r2SCAN+rVV10 gives TlCuTa₂S₄ (P3m1, trigonal) a net magnetic moment of 0.00 μB per atom. HSE06 hybrid DFT gives Ba4As2O (I4mm) a net magnetic moment of 0.00 μB per atom. r2SCAN+U predicts that MnPdF₆ (R3̄, rhombohedral) has a net magnetic moment of 0.00 μB per atom. HSE06 hybrid DFT predicts that Li₂Hf₃O₇ (P2₁/m, monoclinic) has a net magnetic moment of 0.00 μB per atom.